{"compound": "a-La2O3/a-HfO2 interface with a nearby oxygen vacancy", "system": "a-La2O3 side, 3.5 Å from interface 1, site with 4 La nearest neighbors", "method": "DFT-HSE06", "remark": "one site in one model; a metastable level; the glass itself may hold the carrier; includes a wider rearrangement of the stack; not converged with the cell's size; this method missed its lab check; includes rebonding", "vertical trap level E_T − E_V(a-La2O3) for charge -1 → 0 [eV]": 3.94, "Franck-Condon shift in the final state of the -1 → 0 charge transition [eV]": 0.64, "total mass-weighted displacement, 0/-1 [amu^½ Å]": 4.2}